1. C$_{10}$H$_5$BrCl$_2$N$_2$ (P2$_1$, #4): r²SCAN+rVV10 enthalpy of formation 0.03 eV per atom
2. TbRhSb (Pnma, #62): r²SCAN elastic modulus c$_{44}$ 52.0 GPa, elastic modulus c$_{55}$ 49.0 GPa, elastic modulus c$_{66}$ 38.7 GPa